| compound | space group | method | result |
|---|---|---|---|
| (001)-oriented Pt$_4$Ni$_2$Si$_3$ surface | I4/mmm, tetragonal | the study of adsorption in HSE06 (starting from r2SCAN's structures) | adsorption energy E$_{ads}$ of H at the HSE06 level -0.43 eV; adsorption energy E$_{ads}$ of S at the HSE06 level -0.28 eV; ΔΔE_ads(H − S) from HSE06 hybrid DFT -0.16 eV |
| Zr$_9$Li$_{17}$N$_{18}$ | P3m1, trigonal | DFT (r2SCAN) | formation energy -1.3 eV atom⁻¹ |